Simulation summary

- NaPS2 (space group C2/c), on the lattice of NaAsS2: DSH theoretical smallest valence-to-conduction band gap at the same k-point 2.053 eV
- tetragonal BeZnS2 (space group P-4m2): PET-OMat-S (machine-learned potential) modulus of rigidity (Hill average) 45.58 GPa, E_VRH 114.9 GPa, c11 147.1 GPa, c12 29.83 GPa, c13 59.96 GPa, c33 125.3 GPa
- tetragonal PtFe2Pd (space group P4/mmm): r2SCAN meta-GGA magnetic moment per atom 1.77 μB per atom
- Ga3B4P7 (space group I-4m2), -3% biaxial strain in the (100) plane, other dimensions held: MACE-MPA-0 (machine-learned potential) lowest optical phonon frequency at Γ (imaginary shown as negative) 72.31 cm^-1
- rhombohedral Pt3Te5Se (space group R3): HSE06+D3(BJ) ΔEf -0.49 eV atom⁻¹
- monoclinic Mg5Se2STe2 (space group Cm): HSE06 hybrid DFT theoretical bandgap 2.64 eV
- rhombohedral Na2TiTeO6 (space group R3), -0.8% biaxial strain in the (0001) plane: DFT (PBEsol) theoretical bandgap 2.73 eV
- orthorhombic CuAsSe (space group Pnma): r2SCAN meta-GGA ρ_calc 5.617 g cm⁻³, mean nearest-neighbour distance 2.365 Å, a 11.73 Å, unit-cell edge length b 3.940 Å, lattice parameter c 5.563 Å, average distance from the Se site to its 4 nearest neighbors 2.402 Å [experiment: CuAsSe (Pbcn): density = 5.5 g/cm³ (single crystal, measured density)]